{"formula": "Ca2Ni2Ge", "case": "(100) film, about 9 Å thick (on the ordered crystal's own axes), with Ba for the outermost Ca", "xc": "HSE03", "DOS within ~0.2 eV of EF [states/eV per atom]": 0.556}
{"formula": "Ca5Cu2In", "sg": "Fmmm", "case": "Zn_In defect, 1 of 4 replaced", "xc": "HSE", "DOS within ~0.4 eV of EF [states/eV per atom]": 0.524}
{"formula": "CrIr2Zn (110)", "sg": "P4/mmm", "case": "9.6 Å thick", "xc": "r²SCAN", "calculated electronic band gap [eV]": 0.0}
{"formula": "Cu2AlBS4", "sg": "C2", "xc": "B3PW91", "calculated electronic band gap [eV]": 3.4}
{"formula": "Sr2Sc2O5 (010)", "sg": "C2/m", "case": "4.1 Å thick", "xc": "HSE", "EA [eV]": 1.3}
{"formula": "In2PSb", "sg": "P1", "case": "v_P^0 defect (site 1 of 2), 36-atom cell, chemical potentials of the pure elements", "xc": "r²SCAN+SOC", "remark": "doubtful: it includes the strain energy of another functional's geometry", "formation enthalpy [eV]": 2.1}
{"formula": "Au2Cu3", "sg": "R-3m", "xc": "EAM (force field)", "atomic volume [Å³ per atom]": 15}
{"formula": "BaSrCuSi2O7", "sg": "P21", "xc": "HSE", "Hill-averaged shear modulus GH [GPa]": 44.72, "Hill-averaged Young's modulus [GPa]": 115.5, "highest spin moment of any atom [μ_B]": 0.784, "energy relative to the composition-weighted average of Ba2CuSi2O7 and Sr2CuSi2O7 in their P-421m forms [meV per atom]": -0.029, "Poisson's ratio νH in the Hill approximation": 0.291, "longitudinal wave speed cL in a polycrystal [km s⁻¹]": 5.920}
{"formula": "Hf2Ni2AlSb", "sg": "Fdd2", "case": "Nb_Hf defect, 1 of 8 replaced", "xc": "HSE", "remark": "doubtful: it includes the strain energy of another functional's geometry", "ΔE_sub [eV]": 1.2}
{"formula": "Rb2PBr5", "case": "film, in (100) orientation,, slab thickness of about 12 Å, indexed in the ordered cell, Br atoms nearest the surface replaced with Cl", "xc": "LDA", "calculated electronic band gap [eV]": 2.1}
{"formula": "NbW3Mo2", "sg": "P4/mmm", "xc": "GGA-PBEsol", "DOS within ~0.4 eV of EF [states/eV per atom]": 0.481}
{"formula": "MnB4", "sg": "Pnnm", "case": "(010) surface, 16.0 Å film", "xc": "mBEEF", "DOS within ~0.2 eV of EF [states/eV per atom]": 0.134, "highest spin moment of any atom [μ_B]": 1.767}
{"formula": "Nb2VPt", "sg": "P42/mmc", "case": "Zr substituting for V, 1 in 8", "xc": "GGA-PBEsol", "remark": "doubtful: the cells may be in different spin or electronic states, so their differences needn't come from the stated change", "total magnetic moment per cell [μ_B]": 0.571}
{"formula": "Ba5Ga2Bi5", "sg": "C2/m", "xc": "GGA-PBEsol", "DOS within ~0.4 eV of EF [states/eV per atom]": 0.419, "Hill-averaged shear modulus GH [GPa]": 15.88, "Hill-averaged Young's modulus [GPa]": 40.76, "Poisson's ratio νH in the Hill approximation": 0.283, "longitudinal wave speed cL in a polycrystal [km s⁻¹]": 2.706, "polycrystalline shear wave velocity [km s⁻¹]": 1.488}
{"formula": "LaAsP", "sg": "P21/c", "case": "(001) surface, 10.1 Å film", "xc": "HSEsol+SOC", "calculated minimum direct energy gap [eV]": 0.952}
{"formula": "orthorhombic WP2", "case": "Cu_W defect, 1 of 12 replaced", "xc": "r²SCAN+SOC", "DOS within ~0.4 eV of EF [states/eV per atom]": 0.198}
{"formula": "BaSrSb2O7", "sg": "Amm2", "xc": "rMS-RPBEl", "calculated electronic band gap [eV]": 0.0}
{"formula": "La3Ir7Pd2", "sg": "C2/m", "case": "Pt_Ir defect (6-fold site), 1 of 21 replaced", "xc": "OFR2", "DOS within ~0.4 eV of EF [states/eV per atom]": 0.783}
{"formula": "Ni2AuIn", "sg": "P4/mmm", "case": "Ag_Au defect, 1 of 8 replaced", "xc": "WC", "remark": "doubtful: the average over energy may be far from the value at the Fermi level itself, and can even change the other way", "DOS within ~0.4 eV of EF [states/eV per atom]": 0.587}
{"formula": "Ag7Al3", "sg": "Pmm2", "case": "(110) surface, 7.1 Å film", "xc": "HSE", "remark": "doubtful", "DOS within ~0.2 eV of EF [states/eV per atom]": 0.366}
{"formula": "V5Cr3", "sg": "P4/mmm", "xc": "r²SCAN", "atomic volume [Å³ per atom]": 12}
{"formula": "MnPt3Cu (010)", "sg": "Cmcm", "case": "9.2 Å thick", "xc": "HSE12s", "remark": "not the ground state", "net spin moment [Bohr magnetons per atom]": 1.0}
{"formula": "Ti5Mo3 (110)", "sg": "P4/mmm", "case": "9.0 Å thick", "xc": "r²SCAN", "mean nearest-neighbour distance [Å]": 2.588, "film thickness t from the outermost nuclear positions [Å]": 6.672, "separation of the closest pair of atoms [Å]": 2.558}
{"formula": "1T-HfTe2", "sg": "P-3m1", "case": "Pb_Hf defect, 1 of 9 replaced", "xc": "HSE12s", "DOS within ~0.4 eV of EF [states/eV per atom]": 0.270}